| compound | space group | case | method | remark | result |
|---|---|---|---|---|---|
| MgYPd4Pb2 | #12 | - | r²SCAN | - | volume 19 Å³ per atom |
| Cd4Hg2S5Se | #156 | neutral hydrogen in an interstitial position, 36-atom cell, from the pure elements | PBEsol | doubtful: the cell, or its vacuum, may be too small for this result | formation energy 1.0 eV |
| MgTl2SiTe4(100) surface | #121 | 8.3 Å film | TM | doubtful: it includes the strain energy of another functional's geometry | surface energy 0.3 J/m² |
| BaMn2Ge2(100) surface | #139 | 4.0 Å film | HSEsol | doubtful: it includes the strain energy of another functional's geometry | surface energy 1.0 J/m² |
| LaYNi4Ga2 | P-6m2 | - | r²SCAN | - | lattice constant a 4.136 Å; lattice constant c 9.338 Å |
| Ni2Zn3Sn2 | #194 | neutral zinc-site vacancy (9-fold site), 42-atom cell, from the pure elements | HSE06 | doubtful: it includes the strain energy of another functional's geometry | formation energy 1.1 eV |
| KGaCr2O8 | C2/m | neutral K interstitial, 36-atom cell, from the pure elements | PBEsol | - | formation energy -1.9 eV |
| CaMg11Pd | #2 | neutral palladium-on-magnesium antisite defect (next to 2 Ca, 9 Mg and 1 Pd), 26-atom cell, from the pure elements | GAM | doubtful: it includes the strain energy of another functional's geometry | formation energy -0.8 eV |
| TaReSi | P-62m | (10-10) surface, 17.8 Å film | HSE06 | - | density of states within about 0.2 eV of the Fermi level 0.294 states/eV per atom |
| WTiSiGe3 | #5 | - | PBEsol | - | density of states within about 0.2 eV of the Fermi level 0.448 states/eV per atom; shear modulus (Hill average) 96.56 GPa; Young's modulus (Hill average) 241.3 GPa; Poisson's ratio (Hill average) 0.250; longitudinal speed of sound in a polycrystal 5.691 km/s; transverse speed of sound in a polycrystal 3.287 km/s |
| Sc2ZrIn | - | (100) film, about 13 Å thick ({110} on the underlying tetragonal axes), with Er for the outermost Sc | PBEsol | doubtful | magnetic moment 0.2 μB per atom |
| Pt4Cu3Al3 | #156 | neutral platinum-site vacancy (next to 5 Al, 3 Cu and 3 Pt), 30-atom cell | r²SCAN | - | mean outward shift of the defect site's first shell of neighbours -0.019 Å; largest shift of a host atom 0.203 Å |
| Sr2NiPdSe4 | #12 | - | HSE06 | - | calculated band gap 1.0 eV |
| BaIn2Te4 | #66 | substitutional bismuth impurity at the tellurium site (site 1 of 2), 1 in 16 | r2SCAN+D3(BJ)-ATM | - | calculated widest gap near the Fermi level 0.599 eV; calculated gap between filled and empty levels 0.599 eV |
| TiCu2Al | #225 | - | SOGGA | - | density of states within about 0.4 eV of the Fermi level 0.449 states/eV per atom |
| uranium oxysulfide | #129 | - | PBEsol+U | doubtful | density of states within about 0.4 eV of the Fermi level 0.026 states/eV per atom; spin polarisation near the Fermi level 47.88 % |
| In2Ga4P5As | #156 | substitutional cadmium impurity at the gallium site (site 2 of 4), 1 in 16 | LDA | doubtful: it includes the strain energy of another functional's geometry | substitution energy 1.2 eV |
| Ca2Mg3Au2Ga | #8 | - | HSE06 | - | density of states within about 0.2 eV of the Fermi level 0.415 states/eV per atom |
| Mg2VI6 | P-31m | sheet, 2 layers | rVV10 | - | largest spin moment on one atom 2.722 μB |
| Ba2SnTe3(001) surface | #15 | 4.5 Å film | HSE06 | - | mean distance to the nearest neighbour 3.082 Å; distance between the film's outermost nuclei 2.902 Å; shortest distance between two atoms 2.774 Å |
| In3Al5P6Sb2 | Cm | neutral P vacancy (site 1 of 6), 48-atom cell, from the pure elements | PBEsol | - | formation energy 3.8 eV |
| TaSiP | - | (100) film, about 8 Å thick (on the ordered crystal's own axes), with V for the outermost Ta | PBEsol | - | work function 5.0 eV |
| Hg2SiS4 | I-4 | Al substituting for Hg (site 2 of 2), 1 in 10 | LDA | doubtful: it includes the strain energy of another functional's geometry | substitution energy -0.9 eV |
| MoMn2Al | P4/mmm | (110) surface, 8.3 Å film | vdW-DF-C09 | - | work function 4.6 eV |
| ordered In0.75Ga0.25P0.25As0.75 | #8 | - | PBEsol | - | volume 26 Å³ per atom |
| Ni2Cu(001) surface | #15 | 8.1 Å film | r2SCAN+rVV10 | - | density of states within about 0.2 eV of the Fermi level 1.058 states/eV per atom; spin polarisation near the Fermi level -69.10 %; largest spin moment on one atom 0.813 μB |
| Sc4AlInN6 | Cmmm | - | PBEsol | - | bulk modulus 209 GPa |
| Y2CS | #194 | - | PBEsol | - | volume 19 Å³ per atom |
| MoRu6Al5 | Immm | - | r2SCAN+D3(BJ) | - | formation energy -0.7 eV per atom |
| CsICl6(11-20) surface | #166 | 10.0 Å film | r²SCAN | - | ionization energy 7.5 eV |
| Cr12FeRu2 | I4/m | - | PET-OMat-S (machine-learned potential) | - | volume 12 Å³ per atom |
| half-Heusler NaCdAs | - | - | r²SCAN | - | formation energy -0.5 eV per atom |